Computed values

Formula  System  Functional  Remark  Formation energy from 0.5 CaO (rock salt) + 0.5 BeO (wurtzite) [meV per formula unit]
NaCl-type CaO with 8 Be substituted for Ca per 16 formula units  one quasi-random cell, stress-free  DFT (LDA)  not checked against measurements; the rock-salt cell is probably only metastable; the rock-salt cell is partly reconstructed  404.5